Computed values

At the LAK on r²SCAN geometries level, an In atom (bonded to 5 O; 3.19 Å from the defect) at an O vacancy (charge +2; the missing O was bonded to 2 In and 1 Ga; nearest metals In at 2.3 Å, In at 2.5 Å, Ga at 3.0 Å, In at 3.2 Å and Ga at 3.4 Å) in amorphous-phase InGaZnO4 (remark: such values missed their lab check, which had only other elements; a learned potential made the glass) shows a quadrupole coupling C_Q of ¹¹⁵In of -224 MHz.